Calculated properties

Compound	Space group	Functional	Result
Ca5 Ir3 O12	P-62m, no. 189	r2SCAN meta-GGA	field gradient Vzz (Ir) -4.72 ×10²¹ V/m²; field gradient's asymmetry (Ir) 0.27; quadrupole coupling size (Ir) 93.1 MHz; highest NQR line (Ir) 47.1 MHz
Au2 Sr3	P4/mbm, no. 127	r2SCAN meta-GGA	field gradient Vzz (Au) -8.54 ×10²¹ V/m²; field gradient's asymmetry (Au) 0.24; quadrupole coupling size (Au) 113 MHz; highest NQR line (Au) 57.0 MHz
δ-platinum dibismuthide	-	r2SCAN+rVV10	field gradient Vzz (Pt) -0.84 ×10²¹ V/m²; field gradient's asymmetry (Pt) 0.06
Ac1 Al4 Os1 Si2	P4/mmm, no. 123	r2SCAN meta-GGA	field gradient Vzz (Os) -3.75 ×10²¹ V/m²; field gradient's asymmetry (Os) 0.00; quadrupole coupling size (Os) 78.0 MHz; highest NQR line (Os) 39.0 MHz
Cu1 Ir2 Mg8	C2/m, no. 12	r2SCAN meta-GGA	field gradient Vzz (Ir) -9.43 ×10²¹ V/m²; field gradient's asymmetry (Ir) 0.47; quadrupole coupling size (Ir) 186 MHz; highest NQR line (Ir) 96.4 MHz
Fe3 Ir1 Pd12	P4/mmm, no. 123	r2SCAN meta-GGA	field gradient Vzz (Ir) -5.63 ×10²¹ V/m²; field gradient's asymmetry (Ir) 0.00; quadrupole coupling size (Ir) 111 MHz; highest NQR line (Ir) 55.5 MHz
Mg4Pt2Cu	R-3m	r2SCAN meta-GGA	field gradient Vzz (Pt) 2.02 ×10²¹ V/m²; field gradient's asymmetry (Pt) 0.00
Ba1 Sr2 Zn2	C2/m, no. 12	r2SCAN meta-GGA	field gradient Vzz (Ba) -10.0 ×10²¹ V/m²; field gradient's asymmetry (Ba) 0.11; quadrupole coupling size (Ba) 57.2 MHz; highest NQR line (Ba) 28.6 MHz; field gradient Vzz (Sr) -2.91 ×10²¹ V/m²; field gradient's asymmetry (Sr) 0.94
Au1 Ge2 P4 Si1	Fmm2, no. 42	r2SCAN meta-GGA	field gradient Vzz (Au) -7.98 ×10²¹ V/m²; field gradient's asymmetry (Au) 0.63; quadrupole coupling size (Au) 106 MHz; highest NQR line (Au) 56.1 MHz
La2ScAu2	P4/mbm	r2SCAN meta-GGA	field gradient Vzz (Au) 34.2 ×10²¹ V/m²; field gradient's asymmetry (Au) 0.90; quadrupole coupling size (Au) 452 MHz; highest NQR line (Au) 255 MHz
Bi1 Ir1 Mg2 O8	Cmmm, no. 65	r2SCAN meta-GGA	field gradient Vzz (Ir) 19.1 ×10²¹ V/m²; field gradient's asymmetry (Ir) 0.17; quadrupole coupling size (Ir) 378 MHz; highest NQR line (Ir) 190 MHz
Ba2 Ir1 O4	P2_1/c, no. 14	r2SCAN meta-GGA	field gradient Vzz (Ir) 42.0 ×10²¹ V/m²; field gradient's asymmetry (Ir) 0.12; quadrupole coupling size (Ir) 829 MHz; highest NQR line (Ir) 415 MHz
Al1 Au2 Sr2	C2/c, no. 15	r2SCAN meta-GGA	field gradient Vzz (Au) 26.0 ×10²¹ V/m²; field gradient's asymmetry (Au) 0.19
Ag1 Ir2 La5	I4/mcm, no. 140	r2SCAN meta-GGA	field gradient Vzz (Ir) -6.52 ×10²¹ V/m²; field gradient's asymmetry (Ir) 0.98; quadrupole coupling size (Ir) 129 MHz; highest NQR line (Ir) 74.0 MHz
Ga2 Pt1 Y1	Cmcm, no. 63	r2SCAN meta-GGA	field gradient Vzz (Pt) 12.7 ×10²¹ V/m²; field gradient's asymmetry (Pt) 0.20
Sc1 Y1 Zn1	I4mm, no. 107	r2SCAN meta-GGA	field gradient Vzz (Zn) -0.88 ×10²¹ V/m²; field gradient's asymmetry (Zn) 0.55; quadrupole coupling size (Zn) 2.59 MHz; highest NQR line (Zn) 0.738 MHz
Ir4 Pt1	Immm, no. 71	r2SCAN meta-GGA	field gradient Vzz (Pt) 1.54 ×10²¹ V/m²; field gradient's asymmetry (Pt) 0.95
Mg3 Nb1 Pt4	P4/mmm, no. 123	r2SCAN meta-GGA	field gradient Vzz (Nb) 0.44 ×10²¹ V/m²; quadrupole coupling size (Nb) 3.43 MHz; highest NQR line (Nb) 0.571 MHz
Ni2Rh5Ir2	P-1	r2SCAN meta-GGA	field gradient Vzz (Ir) 2.87 ×10²¹ V/m²; field gradient's asymmetry (Ir) 0.82
Ga2 Pt2 Y1	I4/mmm, no. 139	r2SCAN meta-GGA	field gradient Vzz (Pt) -18.1 ×10²¹ V/m²; field gradient's asymmetry (Pt) 0.00
Al1 Ir2 Zr1	P4/mmm, no. 123	r2SCAN meta-GGA	field gradient Vzz (Ir) -4.39 ×10²¹ V/m²; field gradient's asymmetry (Ir) 0.00; quadrupole coupling size (Ir) 86.6 MHz; highest NQR line (Ir) 43.3 MHz
Au4 Ba1 Sb2 Sn1	P4/mmm, no. 123	r2SCAN+rVV10	field gradient Vzz (Au) 12.8 ×10²¹ V/m²; field gradient's asymmetry (Au) 0.90
Zr2NbAu	P4/mmm	r2SCAN meta-GGA	field gradient Vzz (Au) -26.9 ×10²¹ V/m²; field gradient's asymmetry (Au) 0.00; quadrupole coupling size (Au) 355 MHz; highest NQR line (Au) 178 MHz
Al6 Au1 Ba1	P4/mmm, no. 123	r2SCAN meta-GGA	field gradient Vzz (Au) 6.06 ×10²¹ V/m²; field gradient's asymmetry (Au) 0.00; quadrupole coupling size (Au) 80.1 MHz; highest NQR line (Au) 40.1 MHz
Ga8 Mg2 Pt1	P4/mmm, no. 123	r2SCAN meta-GGA	field gradient Vzz (Pt) 5.03 ×10²¹ V/m²; field gradient's asymmetry (Pt) 0.00
BaOs2Si2	Fddd	r2SCAN meta-GGA	field gradient Vzz (Os) 27.8 ×10²¹ V/m²; field gradient's asymmetry (Os) 0.40
Au2 Hf3 Ni1 Zn3	P-62m, no. 189	r2SCAN meta-GGA	field gradient Vzz (Au) 24.6 ×10²¹ V/m²; field gradient's asymmetry (Au) 0.00; quadrupole coupling size (Au) 326 MHz; highest NQR line (Au) 163 MHz
AuInGa4	C2/m	r2SCAN meta-GGA	field gradient Vzz (Au) -13.6 ×10²¹ V/m²; field gradient's asymmetry (Au) 0.26; quadrupole coupling size (Au) 180 MHz; highest NQR line (Au) 91.1 MHz
Au2 Gd1 Li1	P6_3/mmc, no. 194	r2SCAN meta-GGA	field gradient Vzz (Au) -5.90 ×10²¹ V/m²; field gradient's asymmetry (Au) 0.14; quadrupole coupling size (Au) 78.0 MHz; highest NQR line (Au) 39.1 MHz
Au4 Pd4 Sn1	I4/mmm, no. 139	r2SCAN meta-GGA	field gradient Vzz (Au) -8.76 ×10²¹ V/m²; field gradient's asymmetry (Au) 0.57
YbAu4	I4/m	r2SCAN meta-GGA	field gradient Vzz (Au) -7.50 ×10²¹ V/m²; field gradient's asymmetry (Au) 0.47; quadrupole coupling size (Au) 99.1 MHz; highest NQR line (Au) 51.4 MHz
BaPdPtSn2	I-4m2	r2SCAN meta-GGA	field gradient Vzz (Pt) 5.08 ×10²¹ V/m²; field gradient's asymmetry (Pt) 0.00